Computed values

Calculations on Sr2CaTcO6 (I4/m) with PBEsol+DMFT yield a calculated band gap of 0.0 eV.
Calculations on tetragonal Au-Cu-Zn compound AuCu₂Zn (I4/mmm) with r2SCAN-L yield a density of states within about 0.2 eV of the Fermi level of 0.282 states/eV per atom and a mean Fermi velocity of 11.79 10⁵ m/s.
With GGA-PBEsol, we obtain for an Ag_Ir center in trigonal iridium aluminum silicide IrAl₆Si₂ (P31m) (1-in-6 replacement) a substitution energy of 2.9 eV.
Calculations on an Al_Ti⁰ center (site 5 of 6) in tetragonal Ti-Cu-Al compound Ti₆Cu₅Al (P4mm) (calculated in a cell of 48 atoms) with GGA-PBEsol yield a density of states within about 0.4 eV of the Fermi level of 0.578 states/eV per atom.